Crystal; Symmetry; System; Theory; Remark; Result
Ti5Si3; #193; Br interstitial defect, under 1 bar each of HBr and H2, if no compound forms; PBEsol on rescaled r2SCAN geometries; not checked against measurements; "log₁₀ solubility of Br (Br/host atomic ratio) at 100 °C -5.4; log₁₀ solubility of Br (Br/host atomic ratio) at 400 °C -5.8; log₁₀ solubility of Br (Br/host atomic ratio) at 800 °C -5.9"
gas-phase abstraction Ru(EtCp)(dmpd) + F → Ru(cyclo[C(CH2CH2)CHCHCHCH])(dmpd) + HF; -; dmpd: 2,4-dimethylpentadienyl; collision theory for hard spheres 5 Å across; "not checked against measurements; no saddle was found, and the real rate may be far lower; the pair may be trapped as a complex"; "upper-bound log₁₀[k∞(100 °C)/(cm³ molec⁻¹ s⁻¹)] -9.3; upper-bound log₁₀[k∞(200 °C)/(cm³ molec⁻¹ s⁻¹)] -9.2; upper-bound log₁₀[k∞(300 °C)/(cm³ molec⁻¹ s⁻¹)] -9.2; upper-bound log₁₀[k∞(400 °C)/(cm³ molec⁻¹ s⁻¹)] -9.2"
O-precovered Ir(211) (9.1 O per nm²) with adsorbed CO2; -; 1.09 nm² cell; r2SCAN+rVV10//rev-vdW-DF2; "the same calculation in rev-vdW-DF2 missed its lab check on clean surfaces; the layer has a lower arrangement that the search missed; the search may have missed a lower arrangement of the layer"; adsorption energy (negative values indicate binding) -0.41 eV
first TS in the Y-O bond-breaking reaction of HF2⁻(aq) with the Y2O3 model cluster Y(OH)2(H2O)-OY(OH)2(H2O); -; "3 further explicit waters, etchant at 1 mol/L, a path on which the metal first binds the new group; at this point: Y-F forms"; B3LYP-D4/C-PCM; -; "imaginary frequency magnitude 107 cm⁻¹; angle between the forming bond and the leaving-group bond 141 degrees"
amorphous Si3N4 substrate covered with NH2 at 4.3 per nm² and NH at 4.3 per nm²; -; etch step (*N)3SiF + HF(g) → (*N)2SiF2 + *NH (HF breaking the Si-N back bond), at the Si that starts bonded to F at 1.61, N at 1.74, N at 1.74 and N at 1.75 Å, whose 1.75 Å bond breaks, 1.16 nm² cell; transition-state theory on rev-vdW-DF2//r2SCAN+rVV10; "r2SCAN+rVV10 missed its lab check on barriers; a proton is already shared or passed in the adsorbed state; its edge-sharing tetrahedra may be unusually reactive; one patch of a glass that a learned potential made; one site of one small amorphous model; the surface is metastable, as it has a lower form"; "log10(k/s⁻¹) for barrier crossing from the adsorbed state at 25 °C -19.8; log10(k/s⁻¹) for barrier crossing from the adsorbed state at 250 °C -5.8; log10(k/s⁻¹) for barrier crossing from the adsorbed state at 600 °C 1.8"
ferroelectric Pca2_1 HfO2(001) film sandwiched between Mo(110) electrodes under short-circuit conditions; -; 8 cation planes thick, bcc Mo strained to fit the film, abrupt single-domain model, polarization counted from cubic fluorite, with 1/2 N added for each outermost cation at its top interface, polarized toward the top interface; TASK on r2SCAN+rVV10 geometries; not checked against measurements; n-type Schottky barrier shift at the top interface with respect to the stoichiometric case -0.56 eV
amorphous ternary oxide containing indium and gallium in a mole ratio of 3 to 1; -; "H atom (neighbours In at 2.10 Å (which has 4 O), In at 2.16 Å (5 O), In at 2.26 Å (5 O); nearest O at 2.72 and 2.91 Å) at an O vacancy holding two H (charge +2; as one H on metal and a hydroxyl; the missing O was bonded to 4 In; nearest metals In at 2.2 Å, In at 2.2 Å, In at 2.2 Å, In at 2.7 Å and In at 3.8 Å)"; LAK on r2SCAN geometries; "such values missed their lab check, which had only other elements; a learned potential made the glass"; "²H QCC (C_Q) -0.022 MHz; η (EFG) 0.88"
amorphous In2O3; -; "O atom (bonded to 4 In; 3.26 Å from the defect) at an O vacancy (charge +2; the missing O was bonded to 3 In; nearest metals In at 2.1 Å, In at 2.2 Å, In at 2.5 Å, In at 3.4 Å and In at 3.8 Å)"; r2SCAN meta-GGA; "such values missed their lab check; a learned potential made the glass"; "¹⁷O C_Q -2.40 MHz; η (EFG) 0.33"
zircon (ZrSiO4); -; As interstitial defect, with the pure elements as reservoirs; rev-vdW-DF2 with HSE06 band edges; "a lower state may be missing; an unsure finite-size correction; the guest may have taken a host atom's site; not checked against measurements"; "midgap formation energy 6.69 eV; favored charge state for the Fermi level at the gap center 3 e"
GaAl3P4; P-43m; Nb on Al's site, an ordered alloy, in the growth that favours it most, with chemical potentials relative to the elements of -2.11 eV for Nb and -1.4 eV for Al; r2SCAN with HSE06 band edges; not checked against measurements; "defect formation energy of the +2 charge state for EF at the valence band edge 1.37 eV; defect formation energy of the +1 charge state for EF at the valence band edge 1.77 eV; defect formation energy of the 0 charge state for EF at the valence band edge 2.79 eV; defect formation energy of the -1 charge state for EF at the valence band edge 5.23 eV; defect formation energy of the -2 charge state for EF at the valence band edge 8.15 eV; midgap formation energy 2.79 eV"
polar o-Hf0.5Zr0.5O2 co-doped on the cation sublattice with Sc (3.12%) and P (3.12%); -; stress-free, one quasi-random Hf15Zr15ScPO64 cell, uniform polarization reversal with oxygen crossing the cation planes, through Pbcm; r2SCAN+rVV10; not checked against measurements; "switching barrier Eb 152.3 meV per formula unit; energy of the polarization-reversed state with respect to the starting state, for a fixed dopant arrangement 2.7 meV per formula unit; spontaneous polarization Ps (half the switched charge along c) 74.3 μC/cm2"
a-In–Ga–Zn–O with cation ratio In:Ga:Zn = 3:2:1; -; "O atom (bonded to 2 In and 1 Ga; 3.78 Å from the defect) at an O vacancy holding two H (charge 0; as two H on metals; the missing O was bonded to 2 In, 1 Ga and 1 Zn; nearest metals Zn at 1.7 Å, Ga at 2.0 Å, In at 2.8 Å, In at 2.8 Å and In at 3.2 Å)"; LAK on r2SCAN geometries; "such values missed their lab check; a learned potential made the glass; includes a lasting rearrangement of the glass"; ¹⁷O C_Q 3.45 MHz
OH-covered a-SiO2 with 4.1 OH sites per nm²; -; "reaction O-H* + O-Ga(NMe2)2* → (O)2Ga(NMe2)* + HNMe2 (later ligand exchange; following O-H* + Ga(NMe2)3 → O-Ga(NMe2)2* + HNMe2; the grafted Ga is bonded to one O and one OH of the surface), 1.45 nm² cell"; r2SCAN+rVV10; "not checked against measurements; one patch of a glass that a learned potential made; the starting surface has a lower form"; "energy of the separated products relative to the initial state 2.29 eV; E_rxn to the separated products, at the best site found 0.56 eV; ΔEr to the adsorbed state, before desorption -0.15 eV; desorption energy E_des of the gaseous product 2.44 eV"
diamond cubic Si; #227; substitutional S impurity paired with a substitutional Sn impurity, charge +1, spin 1/2, about C3v symmetry, nucleus: Si with 4 Si at 2.35 to 2.36 Å, 8.12 Å from the atom with the most spin, mean of 3 alike; DD-PBE0 on HSE06 geometries; probably depends on the cell's size; site spin magnetisation (Voronoi-cell integration) 0.004 electrons
hydroxylated (110) face of rutile SnO2 with 4.7 terminal OH and 4.7 bridging OH per nm²; -; "reaction O-H* + O-SnCl3* → (O)2SnCl2* + HCl (later ligand exchange; following O-H* + SnCl4 → O-SnCl3* + HCl; the grafted Sn is bonded to one O and one OH of the surface), 1.29 nm² cell"; HSE06-D3(BJ)//r2SCAN+rVV10; "not checked against measurements; sensitive to the slab's thickness"; "E_rxn to fully separated products 1.32 eV; energy of reaction to the adsorbed products (desorption not included) 0.81 eV; E_des of the gaseous product 0.51 eV"
InGaZnO4 (amorphous, surface OH: 6.9 nm⁻²); -; loss peak (mostly the O-H stretch of hydrogen-bonded OH bonded to two Zn) in the infrared difference spectrum (after less before, reacting groups only, field normal to the surface, 20 cm-1 line width) of the step O-H* + O-AlMe2* → (O)2AlMe* + CH4 (earlier: AlMe3 monomer binds at O-H and loses Me as CH4), 1.2 nm² cell; r2SCAN+rVV10; "not checked against measurements; one small patch, and a learned potential made the glass; noisy force constants; the product may have lower forms"; IR intensity loss per cell (equivalent single line of the same peak height) 24 km/mol
clean GaAs(001)-c(4×4)β surface; -; reaction CCl4(g) → CCl3* + Cl* (dissociative adsorption) at the two atoms of one dimer (bare As and bare As), the dimer is the middle one of its block, 1.28 nm² cell; r2SCAN+rVV10; -; "C-As bond length of the newly formed bond in the product 2.06 Å; Cl-As bond length of the newly formed bond in the product 2.38 Å"
a shorted capacitor of wurtzite Al0.67Sc0.33N (0001) between W(110) electrodes; -; 8 cation planes thick, ordered alloy with zigzag chains of the rarer cation, bcc W strained to fit the film, abrupt single-domain model, with 1/3 N added for each outermost cation at its top interface, polarized toward the top interface, planes counted from the interface that the polarization points away from; r2SCAN+rVV10; not checked against measurements; "PDOS of cation plane 7 at the Fermi level 0.0038 per eV per cation; PDOS of cation plane 8 at the Fermi level 0.035 per eV per cation"
a-In–Ga–Zn–O with cation ratio In:Ga:Zn = 1:4:1; -; "Ga atom (bonded to 4 O; 2.83 Å from the defect) at interstitial H (charge -1; as H on metal; nearest metals Zn at 1.7 Å, In at 1.8 Å, Ga at 2.8 Å, Ga at 2.9 Å and Ga at 3.4 Å)"; r2SCAN meta-GGA; "not checked against measurements; a learned potential made the glass; usually not the lowest form at this charge; without the cell's charged background, about 0.2 eV higher per unit of positive charge; with the core hole its sign may differ"; "initial-state ΔBE(Ga 1s) vs. the Ga mean in the defect-free film -0.38 eV; defect-induced initial-state shift in the Ga 1s binding energy of the same atom -0.21 eV"
rhombohedral perovskite LaAlO3; -; substitutional Sb on the Al site, in its lowest form at each charge; HSE06 hybrid DFT; "rough, as the host's stress is far from linear; it may have changed its form; not checked against measurements"; "ε(+2/0) − E_VBM under [100] uniaxial stress at -1% strain 4.376 eV; ε(+2/0) − E_VBM under [100] uniaxial stress at +1% strain 4.320 eV"
RhAl; Pm-3m; Cd migration by the vacancy mechanism, on Al's site, paired with a vacancy of Al; PBEsol on r2SCAN geometries; not checked against measurements; vacancy–solute binding energy, positive for attraction -0.05 eV
m-HfO2; -; substitutional C on the O site paired with substitutional Zr on the Hf site, charge +3, spin 1/2, on the O site with 3 Hf at a mean 2.08 Å, about C1 symmetry, nucleus: Hf with 6 O at 2.06 to 2.19 Å and 1 C at 2.31 Å, 2.31 Å from the atom with the most spin; HSE06 hybrid DFT; the isotropic part lacks core polarization; "¹⁷⁷Hf HFC principal value Aii (lowest in magnitude) 3.73 MHz; intermediate-magnitude principal value of the ¹⁷⁷Hf hyperfine tensor 8.99 MHz; principal component of A(¹⁷⁷Hf) with the largest absolute value 39.2 MHz"
wurtzite BeO doped with 4.17% Mg on the cation sites; -; stress-free, one quasi-random Be46Mg2O48 cell, uniform polarization reversal through the layered hexagonal structure; HSE06 on r2SCAN+rVV10 geometries; -; theoretical band gap Eg (at the transition state) 7.60 eV
monoclinic ZrO2; #14; substitutional Ti on the Zr site paired with interstitial O, charge +1, spin 1/2, about C1 symmetry, nucleus: Ti with 7 O at 1.87 to 2.35 Å, part of the defect, 2.98 Å from the atom with the most spin; HSE06 hybrid DFT; transition-metal guests' couplings missed their lab check; "isotropic HFCC of titanium-47 0.73 MHz; dipolar hyperfine constant T for ⁴⁷Ti (A∥ = a_iso + 2T) 0.10 MHz"
unpassivated (010) face of β-Ga2O3; -; ordered monolayer of the carboxylic acid C7H6O2 (R-COOH → RCOO* + H*, R = phenyl, H* on a surface anion), 1.46 molecules per nm², 1 per cell; rev-vdW-DF2; "not checked against measurements; the uncoated surface has a lower, rebuilt form"; "reaction energy per molecule relative to the uncoated surface and gas-phase molecules (negative = favorable) -3.22 eV; area-normalized reaction energy with respect to the uncoated substrate and the vapor (negative values favorable) -4.7 eV/nm²"
a-In–Ga–Zn–O with cation ratio In:Ga:Zn = 3:1:1; -; "In atom (bonded to 6 O; 2.81 Å from the defect) at interstitial H (charge -1; as a hydroxyl; nearest metals Ga at 2.4 Å, Zn at 2.5 Å, In at 2.6 Å, In at 2.8 Å and In at 2.9 Å)"; r2SCAN meta-GGA; "not checked against measurements; a learned potential made the glass; it may ionize in a larger cell; metals trap two of the electrons, and in HSE06 such forms are almost never as stable as charge +1; includes a lasting rearrangement of the glass; without the cell's charged background, about 0.2 eV higher per unit of positive charge; with the core hole its sign may differ"; "initial-state ΔBE(In 1s) vs. the In mean in the defect-free film 0.04 eV; defect-induced initial-state shift in the In 1s binding energy of the same atom 0.14 eV"
Co substituting for Al at the Σ5 (210)[001] symmetric tilt grain boundary in RuAl with the CsCl structure; -; most stable site, one solute atom per 1.19 nm²; r2SCAN meta-GGA; -; "minimum Co-Ru distance from the solute 2.54 Å; minimum Co-Al distance from the solute 2.74 Å; Bader charge of solute Co 0.29 e; μ_Hirshfeld(Co solute) 2.06 μ_B; V_Vor(Co solute) 14.1 Å³"
reaction of SiCl(OH)3 with H2O to form Si(OH)4 and HCl in the gas phase; -; -; CCSD(T)//ωB97X-D3(BJ); "the same calculation in ωB97M-V missed its lab check on activation energies; part of the path wasn't followed, so the barrier may be higher"; activation enthalpy at 298 K relative to the separated reactants on the singlet surface 53.2 kJ/mol
C; #227; substitutional B impurity paired with a substitutional Si impurity, charge +1, C3v symmetry, atom: the defect's B, with 3 C and 1 Si as neighbours; r2SCAN meta-GGA; -; "largest eigenvalue of the on-site force-constant matrix (all other atoms held fixed) 42.9 eV/Å²; intermediate principal value of the onsite force-constant tensor Φii (all other atoms clamped) 42.4 eV/Å²; smallest eigenvalue of the on-site force-constant matrix with all other atoms held fixed 27.4 eV/Å²"
Ta4N5; #87; substitutional Rh on the N site, the lowest of the inequivalent sites; RPBE on r2SCAN geometries; not checked against measurements; solution energy of Rh relative to bulk Rh and N2 2.76 eV
hcp Hf (30-34)[1-210] symmetric tilt boundary; -; -; r2SCAN meta-GGA; this method missed its lab check; "grain boundary energy 0.798 J m-2; interfacial excess volume per unit area 0.09 Å"
gaseous Rh(OMe); -; name: methoxorhodium; G0W0@ωB97X-D3(BJ)//ωB97X-D3(BJ); not checked against measurements; "binding energy of occupied level 13, counted from the highest, with levels of like energy grouped 15.1 eV; binding energy of occupied level 14, counted from the highest, with levels of like energy grouped 21.3 eV; binding energy of occupied level 15, counted from the highest, with levels of like energy grouped 29.3 eV"